{"compound": "regular Sn-Al bond near the interface of amorphous Al2O3 on SnO(001)", "system": "0.7 Å from interface 1 on the SnO side", "method": "TASK", "remark": "one site in one model; shallow levels aren't counted", "sole stable charge state within the SnO band gap [e]": 0.00}